DFT results

crystal & space group & case & functional & remark & result \\
\hline
ZrCr$_5$P$_3$ & No. 11 & (100) facet, outermost layer Cr, subsurface P & DFT-r2SCAN & - & shift of the outer Cr atoms toward the vacuum, relative to the slab midplane -0.06 angstrom \\
zinc-blende BN & - & vacancy-assisted diffusion of substitutional Al on B sites, q=-3 & RPA+ on r²SCAN's orbitals & this method missed its lab check & activation energy for 3D migration 3.37 eV \\
ScCuSi & No. 189 & (10$\bar{1}$0) facet, outermost layer Sc, subsurface Si & DFT-r2SCAN & - & surface energy γ 1.93 J/m^2 \\
Cs$_5$BiMo$_4$O$_{16}$ & No. 15 & point defect V$_{\mathrm{Cs}}$, 8f position, fractional coordinates 0.12, 0.19, 0.95, synthesis conditions most favouring the defect & r²SCAN with HSE06 band edges & - & E$_f$(q = -1, E$_F$ = E$_{VBM}$) 2.55 eV \\
DyZn$_2$ & No. 74 & (101) facet, outermost layer 2 Zn, subsurface Dy & DFT-r2SCAN & - & surface energy γ 1.54 J/m^2 \\
ZrGe$_2$O$_6$ & No. 15 & (100) facet, outermost layer O, subsurface Ge, O and O & DFT-r2SCAN & - & shift of the outer O atoms toward the vacuum, relative to the slab midplane 0.00 angstrom \\
C$_{20}$H$_{26}$O$_{16}$Zn$_2$ & No. 2 & (1$\bar{1}$0) facet, outermost layer HO (out of CH$_3$O$_2$), subsurface H$_3$O, from the bulk band edges & r²SCAN+rVV10 & - & VBM depth below vacuum 5.77 eV \\
GeSSe (Se fraction 0.25) & No. 62 & randomly mixed alloy & DFT-HSE06 & - & calculated electronic band gap 1.61 eV \\